r2SCAN meta-GGA run on monoclinic Ni₈OSe₁₅ (Cm, #8) finished: shear modulus = 47 GPa, Young's modulus = 117 GPa
r2SCAN meta-GGA run on orthorhombic BaYHO₂ (Imma, #74) finished: shear modulus = 43 GPa, Young's modulus = 110 GPa
r2SCAN meta-GGA run on Mg5In2Ga4O8(PO4)4 (C2/m) finished: shear modulus = 68 GPa, Young's modulus = 173 GPa
r2SCAN meta-GGA run on tetragonal Pb₂ZrO₆ (P4₂/mnm, #136) finished: shear modulus = 68 GPa, Young's modulus = 180 GPa
r²SCAN+rVV10 run on tetragonal Hg₃Cd₂Be₅Te₁₀ (I4̄2d, #122) finished: shear modulus = 25 GPa, Young's modulus = 64 GPa
r²SCAN+rVV10 run on hexagonal ordered Ba₀.₂Ca₀.₈Te (P6₃/mmc, #194) finished: shear modulus = 24 GPa, Young's modulus = 61 GPa
r²SCAN+U run on monoclinic Co₆O₇(OH)₅ (P2₁/m, #11) finished: shear modulus = 109 GPa, Young's modulus = 268 GPa
r2SCAN meta-GGA run on triclinic Ni₇RhAs₇Se₈S (P1, #1) finished: shear modulus = 59 GPa, Young's modulus = 147 GPa
r2SCAN meta-GGA run on orthorhombic Ni₂SiP (Pbca, #61) finished: shear modulus = 77 GPa, Young's modulus = 201 GPa
r²SCAN+rVV10 run on triclinic Hg₂Cd₅Zn₂Te₃Se₆ (P1, #1) finished: shear modulus = 16 GPa, Young's modulus = 44 GPa
r2SCAN meta-GGA run on rhombohedral Pt₄Cu₃ (R3̄m, #166) finished: shear modulus = 79 GPa, Young's modulus = 213 GPa
r2SCAN meta-GGA run on trigonal BaC₃F (P3̄m1, #164) finished: shear modulus = 65 GPa, Young's modulus = 165 GPa
r2SCAN meta-GGA run on trigonal Ti₅TaW₃ (P31m, #157) finished: shear modulus = 66 GPa, Young's modulus = 177 GPa
r²SCAN+rVV10 run on CuGa3Se5 (C222) finished: shear modulus = 26 GPa, Young's modulus = 67 GPa
r²SCAN+rVV10 run on monoclinic Cs₂CaSnBr₆ (P2₁/c, #14) finished: shear modulus = 8 GPa, Young's modulus = 21 GPa
r²SCAN+U run on triclinic FeGeO₃ (iron metagermanate) (P1, #1) finished: shear modulus = 65 GPa, Young's modulus = 176 GPa
r²SCAN+rVV10 run on rhombohedral BaYbS₂ (R3̄m, #166) finished: shear modulus = 37 GPa, Young's modulus = 92 GPa
r2SCAN meta-GGA run on hexagonal MnN (manganese mononitride) (P6₃/mmc, #194) finished: shear modulus = 104 GPa, Young's modulus = 266 GPa
r2SCAN meta-GGA run on orthorhombic Ta₃Co₃GaSiAs (C222₁, #20) finished: shear modulus = 115 GPa, Young's modulus = 290 GPa
r2SCAN meta-GGA run on hexagonal InTa₆Si₆N₁₅ (P6̄2m, #189) finished: shear modulus = 57 GPa, Young's modulus = 148 GPa
r2SCAN meta-GGA run on rhombohedral ScZrCu₂As₃ (R3m, #160) finished: shear modulus = 48 GPa, Young's modulus = 126 GPa
r2SCAN meta-GGA run on orthorhombic Li₃Ta₈Os₃Ir₅Sn₅Ge₃ (Pmm2, #25) finished: shear modulus = 87 GPa, Young's modulus = 227 GPa
r²SCAN+rVV10 run on monoclinic HgWO₄ (mercury tungstate) (C2/c, #15) finished: shear modulus = 38 GPa, Young's modulus = 101 GPa
r2SCAN meta-GGA run on orthorhombic Zr₃Zn₂Si₃ (Pmma, #51) finished: shear modulus = 70 GPa, Young's modulus = 177 GPa